Calculated properties

Calculations on CsBi5Co6O17 in C2, monoclinic with r2SCAN+rVV10 yield an E_f of -1.2 eV/atom. With r2SCAN+U, we obtain for hexagonal FeScO3 (remark: not an altermagnet, but too close in energy to one to be ranked) a spin polarisation of the current along its most favourable direction of 0.00 %, a maximum altermagnetic spin splitting of 0.00 eV and an average AM spin splitting of 0.000 eV. Calculations on CaCoCrVSe6 in P312, trigonal with r²SCAN yield a maximum on-site magnetic moment of 2.89 μB, a net magnetization of 0.21 T, an absolute value of the spin polarization at EF of 88 % and a magnetic energy difference ΔE = E_other − EFM (lowest-energy other order) of 33 meV per magnetic atom. With r2SCAN+rVV10, we obtain for TlGeTe in R-3m, rhombohedral an E_f of 0.0 eV/atom.